HSE gives cubic Hf3La2O9 in I23 a theoretical widest gap near the Fermi level of 4.380 eV and a theoretical gap between filled and empty levels of 4.380 eV.
GGA-PBEsol predicts that CsGaBiH in P3m1 has a shear modulus (Hill average) of 12.80 GPa, a Young's modulus (Hill average) of 32.43 GPa, an elastic constant C11 of 54.68 GPa, an elastic constant C12 of 19.17 GPa, an elastic constant C13 of 11.88 GPa and an elastic constant C33 of 27.67 GPa.
HSEsol+SOC gives cubic CuPdYLa in F-43m a theoretical band gap of 0.00 eV.
HSE predicts that Zr substituting for W (site 1 of 3) in Nb2W5C2N5 in P-6m2 (20% Zr) has a density of states within about 0.4 eV of the Fermi level of 0.208 states/eV per atom.
MACE-MPA-0+D3(BJ) (machine-learned potential) gives a neutral Ga vacancy (site 1 of 2) in monoclinic Al3Ga2InSb6 in Pm (48-atom cell, μi = μi(pure element)) a formation energy of 1.45 eV.
optB88-vdW predicts that a substitutional Re impurity at the Mo site in tetragonal Pt3Mo in P4/mmm (substituted fraction x = 1/9) (remark: doubtful: it includes the strain energy of another functional's geometry) has a substitution energy of 0.49 eV.
HSE predicts that Ga substituting for Au (4-fold site) in Ba2PdAu3Zn4 in P-4m2 (1 in 12) (remark: doubtful: it includes the strain energy of another functional's geometry) has a substitution energy of 0.57 eV.
vdW-DF-C09 predicts that the rhombohedral PdMnS2(10-10) surface in R-3m (4.5 Å thick layer) has a work function of 5.04 eV.
r²SCAN predicts that the monoclinic CrV4Ti(010) surface in C2/m (4.1 Å thick layer) has a mean distance to the nearest neighbour of 2.327 Å, a distance between the film's outermost nuclei of 2.071 Å and a shortest distance between two atoms of 2.284 Å.
SevenNet-0 (machine-learned potential) predicts that a substitutional Pb impurity at the In site in tetragonal SnInMg6 in P4/mmm (substituted fraction x = 1/8) has a substitution energy of 0.12 eV.
r²SCAN predicts that a neutral Si-on-Mo antisite in monoclinic Mo2Si3C5 in Cm (30-atom supercell) has a mean outward shift of the defect site's first shell of neighbours of -0.135 Å and a largest shift of a host atom of 0.360 Å.
BEEF-vdW predicts that tetragonal BiSn4In10 in I4/m (remark: doubtful) has a density of states within about 0.4 eV of the Fermi level of 0.457 states/eV per atom.